Simulation summary

Within RPBE on PBEsol geometries, substitutional Ru on the W site at the 1/2⟨111⟩ screw dislocation in W (Im3̄m) (slip vector 1/2⟨111⟩, line sense along ⟨111⟩, one defect per 8.2 Å of dislocation length) (remark: the same calculation in r2SCAN missed its lab check) is found to have a defect–dislocation binding energy, positive for attraction of 0.73 eV.
Within DFT (r2SCAN), copper on the gallium sublattice at the Ga-core 30° Shockley partial dislocation in GaAs (F4̄3m) (Burgers vector 1/6⟨112⟩, line along ⟨110⟩, glide plane (111), core structure: glide set, with its core atoms paired along the line, one defect per 16.0 Å of line) (remark: this method missed its lab check in Si) is found to have a dislocation binding energy with the Fermi level at the middle of the band gap, positive if attractive, defect charge -2 in the bulk and 0 at the dislocation core of 0.72 eV, an Eb to the dislocation (q = 0, Eb > 0 attractive) of 1.15 eV and an Eb to the dislocation (q = -2, Eb > 0 attractive) of -0.06 eV.
Within dielectric-dependent r2SCAN hybrid on r2SCAN geometries, aluminum interstitial at the 30° Shockley partial in Si (Fd3̄m) (Burgers vector 1/6⟨112⟩, line along ⟨110⟩, glide plane (111), core structure: glide set, with its core atoms paired along the line, one defect per 15.4 Å of line) (remark: the same calculation in r2SCAN missed its lab check) is found to have an Eb to the dislocation (q = +1, Eb > 0 attractive) of 1.22 eV.
Substitutional Re on the Rh site at the 1/2⟨110⟩ 60° dislocation in Rh (Fm3̄m) (b = 1/2⟨110⟩, ξ ∥ ⟨110⟩, (111) glide plane, defect repeated periodically every 8.0 Å along the line) was studied in DFT-PBEsol (remark: the same calculation in r2SCAN missed its lab check in other metals), where its defect–dislocation binding energy, positive for attraction equals 0.16 eV.
Bi substituting for Ge at the 30° Shockley partial in Ge (Fd3̄m) (Burgers vector 1/6⟨112⟩, line along ⟨110⟩, glide plane (111), core structure: glide set, with its core atoms paired along the line, one defect per 16.1 Å of line) was studied in HSE06 on r2SCAN geometries (remark: the same calculation in r2SCAN missed its lab check in Si; an electronic state is unsure), where its Eb to the dislocation (q = +1, Eb > 0 attractive) equals 0.26 eV.
Within r2SCAN on PBEsol geometries, interstitial hydrogen atom at the 71° 1/2⟨111⟩ dislocation (mixed character) in Mo (Im3̄m) (b = 1/2⟨111⟩, ξ ∥ ⟨111⟩, (110) glide plane, defect repeated periodically every 8.1 Å along the line) (remark: this method missed its lab check in other metals) is found to have a defect–dislocation binding energy, positive for attraction of 0.71 eV.
Within DFT (r2SCAN), Al replacing Ga at a mixed edge–screw threading dislocation with an a+c Burgers vector in GaN (P6₃mc) (1/3⟨11-23⟩ dislocation on (11̄00), line parallel to [0001], energetically preferred core among those found, defect–defect distance along the line 10.4 Å) (remark: this method missed its lab check in Si; may not be converged with the cell's size; the clean core glided as it trapped holes) is found to have a binding energy to the dislocation (positive = attractive) at a Fermi level 0.5 eV above the VBM of 0.12 eV and a binding energy to the dislocation (positive = attractive) at a Fermi level 1.99 eV above the VBM of 0.12 eV.
Within dielectric-dependent r2SCAN hybrid on r2SCAN geometries, B_C at the Si-core 90° Shockley partial in the basal plane of SiC (P6₃mc) (4H polytype, Burgers vector 1/3⟨1-100⟩, line along ⟨11-20⟩, glide plane (0001), core structure: glide set, with the double-period reconstruction, one defect per 12.3 Å of line) (remark: the same calculation in r2SCAN missed its lab check in Si) is found to have an Eb to the dislocation (q = -1, Eb > 0 attractive) of 0.97 eV.
Within r2SCAN on PBEsol geometries, Pt substituting for Ru at an ⟨a⟩-type edge dislocation on the prismatic plane in Ru (P6₃/mmc) (slip vector 1/3⟨11-20⟩, slip plane (11̄00), dislocation line parallel to [0001], linear defect density 1 per 8.5 Å) (remark: this method missed its lab check in other metals) is found to have a defect–dislocation binding energy, positive for attraction of 0.57 eV.
Within HSE06 on r2SCAN geometries, magnesium on the cadmium sublattice at the Cd-core 30° Shockley partial dislocation in CdTe (F4̄3m) (Burgers vector 1/6⟨112⟩, line along ⟨110⟩, glide plane (111), core structure: glide set, unreconstructed, one defect per 18.5 Å of line) (remark: the same calculation in r2SCAN missed its lab check in Si) is found to have a binding energy to the dislocation (positive = attractive) at a Fermi level 0.38 eV above the VBM of 0.02 eV and a binding energy to the dislocation (positive = attractive) at a Fermi level 1.46 eV above the VBM of 0.02 eV.
Within DFT-PBEsol, Ta on Ir's site at the 1/2⟨110⟩ edge dislocation in Ir (Fm-3m) (Burgers vector 1/2⟨110⟩, line along ⟨112⟩, glide plane (111), one defect per 9.4 Å of line) (remark: the same calculation in r2SCAN missed its lab check in other metals) is found to have a defect–dislocation binding energy, positive for attraction of 0.64 eV.